Simulation summary

Formula	Symmetry	System	Method	Remark	Result
methylated a-SiO2 (SiOCH model) with 2.8 Si-CH3 and 1.4 OH per nm²	-	tris(acetylacetonato)ruthenium adsorbed on a full inhibitor layer of acetic acid (bound by AcOH + OH* → C2H3O2* + H2O; 0.7 per nm²), 1.45 nm² periodic slab, gas held at 10 Pa	transition-state theory on r²SCAN+rVV10	not checked against measurements; crowded by its periodic images; one patch of a glass that a learned potential made; the slab may have a lower form; with estimated vibrations	log10 of the equilibrium site occupancy (fraction of sites) by the intact molecule at 250 °C, neglecting reactions -6.4
diamond cubic Si	Fd-3m	As on Si's site next to S on Si's site, charge +1, atom: As with 3 Si at 2.37 Å, part of the defect	PBEsol ΔSCF on r²SCAN geometries	such values missed their lab check; one k-point can split like atoms by about 0.3 eV	As 3d binding energy minus that of arsenic substituting for silicon in charge state +1 -1.03 eV